{"formula": "Mg2SSe", "sg": "R-3m", "xc": "GGA-PBE", "m_h* (harmonic average over directions) [m_e]": 0.411}
{"formula": "Sn3Si5", "sg": "C2/c", "case": "on the lattice of Ge3Si5", "xc": "GGA-PBE", "remark": "doubtful: the gap is so narrow that the bands may be inverted", "m_h* (harmonic average over directions) [m_e]": 0.185}
{"formula": "Sr2HfZrO6", "sg": "I4/m", "xc": "r²SCAN", "remark": "doubtful", "m_h* (harmonic average over directions) [m_e]": 2.215}
{"formula": "TiZrO4", "sg": "#59", "xc": "GGA-PBE", "remark": "doubtful", "m_h* (harmonic average over directions) [m_e]": 1.206}
{"formula": "AlGaIn2O6", "sg": "#146", "xc": "SCAN", "remark": "doubtful", "m_h* (harmonic average over directions) [m_e]": 1.776}
{"formula": "Ca2Rb2Cl5Br", "sg": "#65", "case": "on the lattice of Cs2Ca2Cl5Br", "xc": "GGA-PBEsol", "remark": "doubtful", "m_h* (harmonic average over directions) [m_e]": 1.601}
{"formula": "Al3SbPAs", "sg": "P3m1", "xc": "GGA-PBE", "m_h* (harmonic average over directions) [m_e]": 0.243, "shear modulus (VRH average) [GPa]": 36.94, "E_Hill [GPa]": 92.76, "C11 [GPa]": 117.8, "C12 [GPa]": 37.52}
{"formula": "ScNaTe2", "sg": "#140", "xc": "GGA-PBEsol", "remark": "doubtful", "m_h* (harmonic average over directions) [m_e]": 0.530}
{"formula": "In3GaCdZnO8", "sg": "#160", "xc": "AM05", "remark": "doubtful", "m_h* (harmonic average over directions) [m_e]": 1.596}
{"formula": "FeY2NaO6", "sg": "#148", "xc": "mBJ", "m_h* (harmonic average over directions) [m_e]": 1.165, "highest spin magnetic moment among all atomic sites [μ_B]": 2.475}
{"formula": "BPO4", "sg": "#23", "case": "+3% uniaxial strain along [100], other dimensions held", "xc": "PBE+D3(BJ)", "remark": "doubtful", "m_h* (harmonic average over directions) [m_e]": 3.506}
{"formula": "Hf2CaSrO6", "sg": "#65", "xc": "GGA-PBE", "m_h* (harmonic average over directions) [m_e]": 1.262, "shear modulus (VRH average) [GPa]": 98.42, "E_Hill [GPa]": 243.6, "Poisson's ratio (Hill)": 0.238, "longitudinal sound speed in the polycrystalline material [km/s]": 6.346}
{"formula": "ZrPbO3", "sg": "#221", "case": "on the lattice of PbTiO3", "xc": "GGA-PBE", "m_h* (harmonic average over directions) [m_e]": 0.392}
{"formula": "TiMgO3", "sg": "#99", "xc": "SCAN", "remark": "doubtful", "m_h* (harmonic average over directions) [m_e]": 1.380}
{"formula": "Bi3V3N8", "sg": "Pm", "xc": "r²SCAN+D3(BJ)", "m_h* (harmonic average over directions) [m_e]": 0.943}
{"formula": "Ga2BAl3N6", "sg": "#157", "case": "-2% biaxial strain in the (0001) plane", "xc": "GGA-PBEsol", "m_h* (harmonic average over directions) [m_e]": 0.608, "elastic strain energy [meV per atom]": 13.39, "average in-plane stress (tensile positive) [GPa]": -11.02}
{"formula": "Ge2HfSnO6", "sg": "#123", "xc": "r²SCAN", "remark": "doubtful", "m_h* (harmonic average over directions) [m_e]": 1.601}
{"formula": "GeSi4C5", "sg": "#119", "xc": "GGA-PBE", "m_h* (harmonic average over directions) [m_e]": 0.465, "shear modulus (VRH average) [GPa]": 177.8, "E_Hill [GPa]": 413.4, "C11 [GPa]": 474.6, "C12 [GPa]": 17.68}
{"formula": "NbTaLi2O6", "sg": "#148", "case": "+1% biaxial strain in the (0001) plane", "xc": "GGA-PBEsol", "m_h* (harmonic average over directions) [m_e]": 1.826, "elastic strain energy [meV per atom]": 1.361, "average in-plane stress (tensile positive) [GPa]": 2.406}
{"formula": "AlIn2P3", "sg": "#156", "case": "-0.8% uniaxial strain along [0001]", "xc": "GLLB-SC", "m_h* (harmonic average over directions) [m_e]": 0.257}
{"formula": "GaLiC", "sg": "#216", "xc": "GGA-PBEsol", "m_h* (harmonic average over directions) [m_e]": 0.262, "shear modulus (VRH average) [GPa]": 122.4, "E_Hill [GPa]": 279.9, "C11 [GPa]": 331.3, "C12 [GPa]": 30.43, "C44 [GPa]": 106.7}
{"formula": "SnTiPbSrO6", "sg": "#25", "xc": "LDA", "m_h* (harmonic average over directions) [m_e]": 0.620}
{"formula": "cubic AlLaO3", "case": "+3% uniaxial strain along [110]", "xc": "PBE+D4", "m_h* (harmonic average over directions) [m_e]": 0.925, "elastic strain energy [meV per atom]": 9.625, "uniaxial stress σ (positive in tension) [GPa]": 9.573}
{"formula": "MgAl2HfO6", "sg": "R32", "xc": "GGA-PBE", "m_h* (harmonic average over directions) [m_e]": 0.801}